DFT results

r2SCAN meta-GGA run on ZrTiSbAs [#164] finished: Re ε_r at 633 nm wavelength = 3.1, absorptive part ε_2 of the complex permittivity for 633 nm light = 19
r²SCAN+rVV10 run on intermetallic SrCaBi3 [#52] finished: number of 6s electrons per bismuth atom in filled states = 1.9, normalized first moment of the occupied Bi 6s projected density of states about E_F = -10.72 eV, number of 6p electrons per bismuth atom in filled states = 3.9, normalized first moment of the occupied Bi 6p projected density of states about E_F = -2.26 eV
HSE06 hybrid DFT run on cesium neodymium chromium oxide Cs3NdCr3O12 [#15] (remark: 4f levels left out) finished: calculated bandgap energy = 4.03 eV
r2SCAN meta-GGA run on intermetallic HfPd6In5 [#65] finished: interband contribution to ε_2 at 0.5 eV = 79, interband contribution to ε_2 at 0.75 eV = 44, interband contribution to ε_2 at 1 eV = 36, interband contribution to ε_2 at 1.25 eV = 23, interband contribution to ε_2 at 1.5 eV = 22, interband contribution to ε_2 at 2 eV = 16
r²SCAN+rVV10 shifted to the HSE06 gap run on Sr3AcSb2N [#71] finished: static index of refraction (electronic only) = 2.82, ion-clamped dielectric constant = 7.96, index of refraction at 589 nm = 3.37, optical anisotropy Δn in the long-wavelength limit = 0.211, double refraction for 589 nm light = 0.328, E_onset (direct absorption, α = 1/μm) = 1.68 eV
r²SCAN+U run on copper nickel fluoride Cu2NiF9 [#5] finished: G = 47.6 GPa, E = 115 GPa, ν = 0.21, theoretical density = 3.79 g cm⁻³, bulk modulus of elasticity = 60.9 GPa, universal anisotropy index A^U = 2.7
r2SCAN meta-GGA run on SrIr4Zn8 [I4/mmm], 193Ir Mössbauer spectrum finished: Ir isomer shift δ (vs. Ir metal) = -0.29 mm/s
r²SCAN+U run on Ba2MnSbO6 [I4/mmm] finished: Pugh's ratio B/G = 1.54, longitudinal sound velocity v_L = 6.10 km s⁻¹, shear-wave speed c_s = 3.60 km s⁻¹, mean acoustic wave velocity = 3.99 km s⁻¹, Debye characteristic temperature = 499 K, minimum lattice thermal conductivity = 1.3 W/m·K
r2SCAN meta-GGA run on intermetallic Ca8Cu2Al [#12] finished: bare plasma frequency ω_pl = 2.28 eV, square root of the mean-square Fermi velocity = 3.22 ×10⁵ m/s, ρ_0 × λ = 32.5 ×10⁻¹⁶ Ω m², smallest intraband plasma frequency = 2.08 eV, largest principal value of ω_p = 2.39 eV, ρ × λ (best axis) = 30.1 ×10⁻¹⁶ Ω m²
r2SCAN meta-GGA run on barium zinc gallium germanide BaZn2GaGe [#107] finished: mean net atomic charge of Ba from Bader analysis = 1.22 e, mean net atomic charge of Zn from Bader analysis = -0.01 e, mean net atomic charge of Ga from Bader analysis = -0.37 e, mean net atomic charge of Ge from Bader analysis = -0.83 e
r2SCAN meta-GGA run on La5Ag4Zn [P4/mmm] finished: bulk resistivity times mean free path along the axis where the product is largest = 22.8 ×10⁻¹⁶ Ω m²
r2SCAN meta-GGA run on intermetallic La2Pd5Au5 [#47] finished: interband contribution to ε_2 at 3 eV = 9.3, interband contribution to ε_2 at 5 eV = 5.6
r2SCAN meta-GGA run on Sr6Au2O [P21/c] finished: bulk resistivity times mean free path along the axis where the product is largest = 47.4 ×10⁻¹⁶ Ω m²
r2SCAN meta-GGA run on Sc3As2Te [#194] finished: optical absorption per unit volume of a small spherical particle in water between 400 and 700 nm = 11 μm²/μm³, optical absorption per unit volume of a small spherical particle in water between 700 and 1350 nm = 7.8 μm²/μm³
r2SCAN meta-GGA run on Pd6CuGa5 [P2/m] finished: reflectance at 450 nm = 35 %, reflectance at 550 nm = 48 %, reflectance at 633 nm = 64 %, reflectance at 650 nm = 67 %
r²SCAN+rVV10 run on Ru(CO)3(BF4)2·3H2O [#148] finished: electron DOS effective mass = 9.8 m0, effective density of states in the conduction band at room temperature = 7.7e+20 cm⁻³, energy separation to the next conduction band = 0.00 eV, hole effective mass = 37 m0, m_h* (DOS) = 22 m0, effective density of states for holes at room temperature = 2.7e+21 cm⁻³
r²SCAN+rVV10 run on strontium silver arsenide Sr2AgAs2 [#12] finished: optical absorption per unit volume of a small spherical particle in water between 400 and 700 nm = 10 μm²/μm³, optical absorption per unit volume of a small spherical particle in water between 700 and 1350 nm = 1.6 μm²/μm³
r²SCAN+U run on lanthanum cobalt fluoride LaCoF5 [#15] finished: minimum cobalt–fluorine bond distance d_min = 1.98 angstrom, minimum lanthanum–fluorine bond distance d_min = 2.29 angstrom
r2SCAN meta-GGA run on Ca3Pd8Au [R3m] finished: Re ε_r at 633 nm wavelength = -6.5, absorptive part ε_2 of the complex permittivity for 633 nm light = 15
r2SCAN meta-GGA run on Mg2PtGe [P63/mmc] finished: mean atoms-in-molecules (AIM) basin volume for Mg = 6.3 Å³, mean atoms-in-molecules (AIM) basin volume for Pt = 35.7 Å³, mean atoms-in-molecules (AIM) basin volume for Ge = 22.1 Å³
r²SCAN+rVV10 run on zirconium telluride ZrTe4 [#124] finished: G = 24.5 GPa, E = 58.2 GPa, ν = 0.19, theoretical density = 6.34 g cm⁻³, bulk modulus of elasticity = 30.4 GPa, universal anisotropy index A^U = 0.62
r2SCAN meta-GGA run on intermetallic BaGa2Al [#62] finished: mean net atomic charge of Ba from Bader analysis = 1.20 e, mean net atomic charge of Ga from Bader analysis = -0.92 e, mean net atomic charge of Al from Bader analysis = 0.64 e
HSE06 hybrid DFT run on HoP3O9 [#9] (remark: 4f levels left out) finished: calculated bandgap energy = 7.64 eV
r2SCAN meta-GGA run on cesium sodium gold fluoride Cs2NaAu3F12 [#148] finished: m_e* (∥ ab) = 30 m0, electron effective mass along [001] = 34 m0